CCSD(T)//ωB97X-D3(BJ) gives gaseous HfF4(OH2) (name: aquatetrafluorohafnium) (remark: not checked against measurements; DFT may falsely share the charge between the ion's pieces) an adiabatic ionization potential (cation consists of loosely bound fragments) of 12.02 eV.
ωB97M-V//ωB97X-D3(BJ) predicts that gaseous AsMe(NEt2) (name: (diethylamido)(methyl)arsenic) (remark: not checked against measurements) has an AIE of 6.20 eV.
CCSD(T)//ωB97X-D3(BJ) predicts that gaseous Mo(NtBu)Cl (name: (tert-butylimido)chloromolybdenum) (remark: not checked against measurements) has an AIE of 7.41 eV, an electron affinity at the fixed neutral geometry of 1.21 eV, an adiabatic electron affinity E$_{ea}$ of 1.34 eV and an anion vertical detachment energy of 1.33 eV.
r2SCAN-D4//ωB97X-D3(BJ) gives gaseous CoCp(CO)(CNMe) (name: carbonyl(cyclopentadienyl)(methyl isocyanide)cobalt) (remark: not checked against measurements; the double hybrid and the other functionals disagree) an AIE of 6.37 eV and an adiabatic electron affinity E$_{ea}$ of 0.26 eV.
ωB97M-V//ωB97X-D3(BJ) predicts that gaseous BMePh (name: methyl(phenyl)boron) (remark: not checked against measurements) has an AIE of 5.59 eV.
r2SCAN-D4//ωB97X-D3(BJ) gives gaseous BMe2(CH2Ph) (name: (benzyl)dimethylborane) an AIE of 7.98 eV.
ωB97M-V//ωB97X-D3(BJ) gives gaseous Ru(CO)3(PH3) (name: tricarbonyl(phosphine)ruthenium) (remark: not checked against measurements; unsure, as CCSD(T) disagrees) an AIE of 6.65 eV.
PBE0-D3(BJ)//ωB97X-D3(BJ) predicts that gaseous WCl5(OSiMe3) (name: pentachloro(trimethylsiloxo)tungsten) (remark: not checked against measurements; the ion is at best metastable) has an AIE of 9.31 eV.
ωB97M-V//ωB97X-D3(BJ) gives gaseous Co(iPr-amd)2 (name: bis(N,N'-diisopropylacetamidinato)cobalt) (remark: not checked against measurements) an AIE of 6.62 eV.